| Crystal | Symmetry | System | Functional | Remark | Substitution energy [eV] |
|---|---|---|---|---|---|
| Pd₃S | Cmcm, no. 63 | Mo_Pd defect (10-fold site), 1 in every 24 substituted | optB88-vdW | doubtful: it includes the strain energy of another functional's geometry | 0.35 |
| LiInSi2O6 | C2/c | Sn substituting for In, 1 in 4 | PBEsol | - | 1.57 |
| CdGaNO | Pca2₁, no. 29 | Hg_Ga defect, 1 in every 8 substituted | PBEsol | - | 5.02 |
| HfZrCN | P3m1 | Cl substituting for N (site 1 of 3), 1 in 9 | HSE06 | - | 3.94 |
| Pb₃SnSe₄ | Pmn2₁, no. 31 | Sb_Pb defect (site 1 of 2), 1 in every 12 substituted | r2SCAN+rVV10+SOC | doubtful: it includes the strain energy of another functional's geometry | 1.03 |
| Bi₃Sb₃Se₂Te₇ | Cm, no. 8 | As_Se defect (next to 1 Bi and 2 Sb), 1 in every 6 substituted | LDA | doubtful: it includes the strain energy of another functional's geometry | 0.79 |
| FeSi-type RuSi | - | Tc_Ru defect, 1 in every 16 substituted | HSE06 | doubtful: it includes the strain energy of another functional's geometry | 0.64 |
| BaO₆Cl₂ | Fdd2, no. 43 | F_O defect (site 2 of 3), 1 in every 24 substituted | r2SCAN | - | -1.29 |
| Cu₂SnCl₆ | R3, no. 146 | I_Cl defect (site 2 of 2), 1 in every 24 substituted | r2SCAN+rVV10 | - | 0.77 |
| Cd₄HgS₄Se | P1, no. 1 | As_S defect (site 4 of 4), 1 in every 12 substituted | optPBE-vdW | doubtful: it includes the strain energy of another functional's geometry | 1.88 |
| AgSbO₃ | C2/m, no. 12 | Bi_Sb defect, 1 in every 6 substituted | PET-OMAD-S (machine-learned potential) | - | 2.04 |
| Nb₂V₂C₃ | R3m, no. 160 | N_C defect (site 1 of 3), 1 in every 12 substituted | HSE06 | - | -1.05 |
| Ga₅As₄Sb | Cm, no. 8 | Pb_Ga defect (site 2 of 5), 1 in every 15 substituted | vdW-DF | doubtful: it includes the strain energy of another functional's geometry | 1.20 |
| InGa₄AlSb₆ | Pm, no. 6 | Sn_Al defect, 1 in every 4 substituted | TM | doubtful: it includes the strain energy of another functional's geometry | 0.57 |
| TiMoCoAl | F4̄3m, no. 216 | Fe_Mo defect, 1 in every 8 substituted | r2SCAN | - | -0.41 |
| W₅Si₃ | C2/c, no. 15 | Zr_W defect (15-fold site), 1 in every 20 substituted | PET-MAD-S 1.6 (machine-learned potential) | - | -1.09 |
| Ca₂SnO₄ | Pbam, no. 55 | Y_Sn defect, 1 in every 4 substituted | r2SCAN | - | -2.21 |
| Zr₃NbO | R3̄m, no. 166 | F_O defect, 1 in every 7 substituted | SevenNet-l3i5 (machine-learned potential) | - | 1.15 |
| Sr₂Ni₂As₂N | C2/m, no. 12 | Sn_As defect, 1 in every 8 substituted | rev-vdW-DF2 | doubtful: it includes the strain energy of another functional's geometry | 0.85 |
| V₂MoMn | P4/mmm, no. 123 | Cu_Mn defect, 1 in every 8 substituted | SOGGA | doubtful: it includes the strain energy of another functional's geometry | 1.17 |
| SrCu₂O₂ | Fddd, no. 70 | Se_Cu defect, 1 in every 12 substituted | rev-vdW-DF2 | doubtful: it includes the strain energy of another functional's geometry | 0.90 |
| W₂RuNi | P4/mmm, no. 123 | Cu_Ru defect, 1 in every 8 substituted | vdW-DF-C09 | doubtful: it includes the strain energy of another functional's geometry | 0.88 |
| PdSnSe₄ | C2/m, no. 12 | N_Se defect (next to 2 Pd and 1 Sn), 1 in every 24 substituted | rVV10 | - | 3.19 |
| RhCo₅Ni₄ | P1, no. 1 | Cu_Ni defect (site 2 of 4), 1 in every 12 substituted | r2SCAN | - | 0.31 |
| VNiP | P6̄2m, no. 189 | Fe_Ni defect, 1 in every 9 substituted | PBEsol | - | -0.10 |
| BaCaZnBi2 | Cmc21 | Ge substituting for Bi (8-fold site), 1 in 12 | LDA | doubtful: it includes the strain energy of another functional's geometry | 0.59 |
| NbAu2 | P6/mmm | Zn substituting for Nb, 1 in 9 | r2SCAN | doubtful | 1.01 |
| CsPH | P1, no. 1 | K_Cs defect (10-fold site), 1 in every 12 substituted | PBEsol | - | 0.22 |
| W₂MoReS₈ | Imm2, no. 44 | Bi_W defect, 1 in every 4 substituted | rev-vdW-DF2 | doubtful: it includes the strain energy of another functional's geometry | 6.62 |
| Ga₂GeO₅ | Pnnm, no. 58 | Cd_Ga defect (6-fold site), 1 in every 8 substituted | LDA | doubtful: it includes the strain energy of another functional's geometry | 4.00 |
| CuCNS | P6₃mc, no. 186 | Se_N defect, 1 in every 8 substituted | r2SCAN | - | 3.07 |
| Cd₂Zn₂SeTe₃ | P4̄m2, no. 115 | Cl_Te defect (next to 2 Cd and 2 Zn), 1 in every 12 substituted | r2SCAN | - | 0.53 |